First-principles data

compound & symmetry & theory & avg. 1NN shell distance (Sr site) [Å] \\
\hline
Sr$_4$Pt & #10 & GGA-PBEsol & 2.944 \\